compound, symmetry, system, theory, result
Ca3Ag3PAs2, P-6, -, MACE-MPA-0 (machine-learned potential), average volume per atom 21.4 Å^3/atom
PbBaZr₂O₆, P4/mmm, uniaxial [100] strain of -2%, PET-MAD-S 1.6 (machine-learned potential), E_strain 5.534 meV atom⁻¹; uniaxial normal stress (compression negative) -6.209 GPa
TaMoIr₃Co₃, Pm, -, DFT-r2SCAN, net magnetization 0.36 μB per atom
Cu₂FeSiTe₄, Fmm2, -0.8% (001) biaxial strain, SevenNet-0 (machine-learned potential), E_strain 0.415 meV atom⁻¹; average of the two in-plane principal stresses (tension taken as positive) -0.315 GPa
LiBaF3, Pm-3m, -, DFT-PBEsol, formation energy -3.52 eV atom⁻¹
Mg2Zn5O7, R3m, "+1% biaxial strain in the (10-10) plane, other dimensions held", DFT-r2SCAN, mean nearest-neighbor separation 1.984 Å; shortest Mg nearest-neighbour distance 1.974 Å; longest Mg–neighbour distance in the first coordination sphere 1.990 Å
Ba₂HfTiO₆, Fm3̄m, -, DFT-PBEsol, average volume per atom 13.4 Å^3/atom
VOCl, -, "two-dimensional (2D) nanosheet, biaxial strain ε∥ = +1%", DFT-PBEsol, work function Φ 5.28 eV